Compound & System & Functional & Remark & Result \\
\hline
a-SiO2 with a surface OH coverage of 4.1 per nm² & tetrakis(dimethylamido)molybdenum adsorbed on a full inhibitor layer of bis(dimethylamino)dimethylsilane (bound by SiMe2(NMe2)2 + H* → SiC4H12N* + C2H7N; 2.1 per nm²), less one molecule per cell,, 1.45 nm² cell & transition-state theory on optB88-vdW//r2SCAN+rVV10 & not checked against measurements; one patch of a glass that a learned potential made; the reference layer relaxed to a lower form; the slab has a lower form; with estimated vibrations & log10 of the molecular desorption rate constant in s⁻¹ at 150 °C 8.0; log10 of the molecular desorption rate constant in s⁻¹ at 250 °C 10.0; log10 of the molecular desorption rate constant in s⁻¹ at 350 °C 11.4 \\
pristine TiN(100) & dicarbonyl(cyclopentadienyl)(ethyl)ruthenium adsorbed on a full inhibitor layer of butanethiol (bound by BuSH → C4H9S* + ½ H2; 5.6 per nm²), less one molecule per cell,, 1.78 nm² cell & transition-state theory on optB88-vdW//r2SCAN+rVV10 & not checked against measurements; its electronic state is in doubt; the reference layer relaxed to a lower form; with estimated vibrations & log10 of the molecular desorption rate constant in s⁻¹ at 150 °C 11.6; log10 of the molecular desorption rate constant in s⁻¹ at 250 °C 12.8 \\
bare (111) face of copper & bis(cyclopentadienyl)dimethylhafnium adsorbed on a full inhibitor layer of acetic acid (bound by AcOH → C2H3O2* + ½ H2; 6.7 per nm²), less one molecule per cell,, 1.48 nm² cell & transition-state theory on optB88-vdW//r2SCAN+rVV10 & not checked against measurements; with estimated vibrations & log10 of the molecular desorption rate constant in s⁻¹ at 150 °C 10.3; log10 of the molecular desorption rate constant in s⁻¹ at 250 °C 11.7; log10 of the molecular desorption rate constant in s⁻¹ at 350 °C 12.7 \\